First-principles data

At the DFT (PBEsol) level, the (100) surface of FeB-type TiSi (space group Pnma) (9.7 Å film) shows a near-Fermi-level density of states (DOS, window half-width ≈ 0.2 eV) of 0.560 states/eV per atom. At the r2SCAN+D3(BJ) level, a nanosheet of BiSb5Te9 (space group No. 8) (2 layers) shows a harmonic mean of the directional hole effective masses of 0.635 m_0. According to PBEsol+D3(BJ), the (11-20) surface of RbLaF4 (space group R-3m) (8.3 Å film) has an EA of 0.65 eV. According to DFT (PBE), the (100) TiNbO4 surface (space group No. 65) (6.6 Å film) has a near-Fermi-level density of states (DOS, window half-width ≈ 0.2 eV) of 0.442 states/eV per atom.